DFT results

According to r²SCAN+rVV10, a vacuum-separated Hf0.5Zr0.5O2 (100) slab containing 4 cation planes and constructed from the nonpolar orthorhombic structure (space group Pbcn) (indexed on a 4.9 × 5.7 × 5.2 Å cell, Hf and Zr in alternate planes, bare) (remark: the same calculation in HSE06 missed its lab check; the k-mesh can miss a band edge) has an ionisation energy (from the bulk band edge, mean of both faces) of 7.97 eV.
According to r²SCAN+rVV10, an unsupported (101) nanosheet comprising 8 cationic layers of orthorhombic Pca21-HfO2 (polar axis c, with 1 HF taken up on each face per 36 Å² cell) (remark: not checked against measurements; sensitive to the arrangement of H; the k-mesh can miss a band edge) has an ionisation energy (polarization's positive face) of 5.59 eV, an ionisation energy (polarization's negative face) of 8.20 eV, an electron affinity (polarization's positive face) of 2.24 eV, an electron affinity (polarization's negative face) of 4.85 eV and a theoretical band gap (counting any surface states) of 3.35 eV.
According to r²SCAN+rVV10, an isolated slab with 5 metal-atom layers built from bulk P21/c ZrO2 in the (111) orientation (with 5 H2O taken up on each face per 49 Å² cell) (remark: the same calculation in HSE06 missed its lab check; some molecules are loosely bound and turn easily; sensitive to the arrangement of H; the k-mesh can miss a band edge) has an ionisation energy (from the bulk band edge, mean of both faces) of 5.50 eV.
According to HSE06 on r²SCAN+rVV10 geometries, a free-standing (110) film of 2 cation layers cut from α-PbO2-type (Pbcn) TiO2 (indexed on a 4.5 × 5.5 × 4.9 Å cell, bare) (remark: not checked against measurements; the k-mesh can miss a band edge) has an ionisation energy (mean of both faces) of 8.58 eV, an electron affinity (mean of both faces) of 4.08 eV and a theoretical band gap (counting any surface states) of 4.50 eV.